{"formula": "bare InAs(110)", "case": "reaction N2H4 → NHNH2* + H* (dissociative adsorption), 1.57 nm² cell", "xc": "r2SCAN+rVV10", "length of the new H-As bond in the product [Å]": 1.52, "length of the new N-In bond in the product [Å]": 2.12}